First-principles data

Within DFT (PBEsol), the band of the symmetric N-H stretch of NH2 bonded to Hf (one mode per cell) at the reacting site before the step N-HfCl2(NH2)* + NH3 → N-HfCl(NH2)2* + HCl (earlier: HfCl4 binds at N-H and loses Cl as HCl, then NH3 replaces the grafted group's Cl with NH2, releasing HCl) on β-Si3N4(0001) functionalized with NH2 at 6.0/nm² and NH at 6.0/nm² (computational cell 1.5 nm² in area) (remark: not checked against measurements) is found to have an infrared intensity (per cell, field normal to the surface) of 0.2 km/mol.
SiH2Cl on Si-terminated tetragonal MoSi2(112) in the presence of preadsorbed iodine (5.6 × 10¹⁴ atoms/cm²) (slab area 1.24 × 10⁻¹⁴ cm² per cell) was studied in RPBE//rev-vdW-DF2 (remark: the same calculation in rev-vdW-DF2 missed its lab check on clean surfaces; the surface itself rearranges; the layer rearranges into a higher form than its reference, and a lower one may exist; an adsorbed state may be short-lived; the search may have missed a lower arrangement of the layer), where its formation energy (against SiH4(g), HCl(g) and H2(g)) equals 0.66 eV and its change in adsorption energy from the clean surface (positive if weaker) equals 1.82 eV.
A Zn atom (bonded to 4 O; 3.68 Å from the defect) (the higher in coupling of 2 such) at an O vacancy with one H 4.2 Å away (charge -1; as H on metal; the missing O was bonded to 1 Ga and 3 Zn; the metals nearest to the vacant site are Zn at 1.4 Å, Zn at 1.4 Å, Zn at 1.6 Å, Zn at 3.4 Å and Zn at 3.4 Å) in amorphous indium gallium zinc oxide with an atomic ratio of In:Ga:Zn = 1:3:6 was studied in HSE06 on r²SCAN geometries (remark: such values missed their lab check; a learned potential made the glass; metals trap two of the electrons, and in HSE06 such forms are almost never as stable as charge +1), where its quadrupole coupling C_Q of ⁶⁷Zn equals 33.6 MHz.
Within HSE06//r²SCAN+rVV10, the removal of one surface atom as SiCl4(g) on H-terminated 4H-SiC(0001) (one H per top Si) with 12.2 H per nm² replaced by Cl (periodic surface cell, 0.98 nm² in area) (remark: not checked against measurements; a rebuilt layer, which a real surface needn't reach; an upper bound; on the hexagonally stacked one of this polytype's two terraces) is found to have a removal energy (at the easiest site found, with any ligands taken from the surface) of 5.36 eV.
defect complex V_O + 2 H near the heterointerface of an amorphous Al2O3 film on amorphous SiO2 (z = 1.2 Å into amorphous Al2O3, with z = 0 at interface 1) was studied in DFT (r2SCAN) (remark: one site in one model; includes a wider rearrangement of the stack; an unsure charge correction; a lower structure may be missing; the passivant doesn't stay bonded at the defect; not checked against measurements), where its binding energy (positive if bound) relative to 2 separate atoms of interstitial H 2.1 Å into the amorphous Al2O3 (Fermi level at the VBM of amorphous Al2O3) equals -0.08 eV.
Within r²SCAN with semicore states, a Zn atom (bonded to 4 O at 1.94 to 2.12 Å) in amorphous indium gallium zinc oxide with an atomic ratio of In:Ga:Zn = 2:3:1 (melt-quench model no. 3, without defects) (remark: such values missed their lab check; a learned potential made the glass) is found to have a quadrupole coupling C_Q of ⁶⁷Zn of 22.8 MHz.
an excess nitrogen atom in a-W64B20N16 (single periodic cell, highest barrier point of the easiest cell-spanning diffusion path, surrounded by B at 1.41 Å, W at 2.02 Å, W at 2.06 Å, static energies without ZPE) was studied in PBEsol on rescaled r²SCAN geometries (remark: not checked against measurements; a site's energy may be too low, if the glass itself settled; a most stable site has a host atom moved to another place, and a lower one may have been missed; exchange with the host's own atoms wasn't searched, and may be easier; for H in metallic glasses such barriers are mostly above the measured ones; a learned potential made the glass), where its activation energy of diffusion equals 2.96 eV.
Within RPBE//rev-vdW-DF2, loss of one H atom from adsorbed CH2CHCH to the surface, forming CH2CCH* and H*, on Al-terminated Ni2Al3(10-11) is found to have an activation barrier from the adsorbed reactant of 1.39 eV.
Within r²SCAN on HSE06 geometries, a C_N-Ga_Al pair in wurtzite aluminum nitride (q = +1, S = 1, approximate C1 symmetry) (remark: such values missed their lab check; not corrected for spin contamination; values under 150 MHz may be the supercell's) is found to have a zero-field splitting D (spin-spin part only) of 14456 MHz and a size of the zero-field splitting E (spin-spin part only) of 142 MHz.
Within DD-r²SCAN, a La_Al-Va_O pair in alpha-alumina (spin magnetic moments of 0 and 1 μB in charge states 0 and -1, respectively) (remark: such values missed their lab check) is found to have a relaxation energy (charge 0, from the geometry of charge -1) of 1.34 eV, a Huang Rhys factor (charge 0, from the geometry of charge -1) of 28, an effective phonon energy (charge 0, along the 0/-1 configuration coordinate) of 38 meV, a relaxation energy (charge -1, from the geometry of charge 0) of 1.38 eV, a Huang Rhys factor (charge -1, from the geometry of charge 0) of 29 and an effective phonon energy (charge -1, along the 0/-1 configuration coordinate) of 39 meV.
A Ga_Sn-N_O pair in rutile tin dioxide (charge -1, spin 1/2, about C2v symmetry, nucleus: Sn with 5 O at 2.07 to 2.09 Å and 1 N at 2.11 Å, 2.11 Å from the atom with the most spin, mean of 2 alike) was studied in PBEsol on HSE06 geometries (remark: the isotropic part lacks core polarization), where its isotropic ¹¹⁹Sn hyperfine coupling a equals 447 MHz and its axial ¹¹⁹Sn hyperfine coupling b (A∥ = a + 2b) equals 8.76 MHz.
Within DFT (r2SCAN), Zn substituting for Al at the Al core of a 30° Shockley partial in aluminum phosphide in F-43m (Burgers vector 1/6⟨112⟩, line along ⟨110⟩, glide plane (111), core structure: glide set, with its core atoms paired along the line, one defect per 15.5 Å of line) is found to have a distance from Zn to its nearest atom (in the bulk, charge -1) of 2.37 Å and a Löwdin charge of Zn (in the bulk, charge -1) of 1.29 e.